HSE12 gives Zn substituting for Pd in PdNiGa [P4/nmm] (1 in 8) a density of states within about 0.4 eV of the Fermi level of 0.274 states/eV per atom.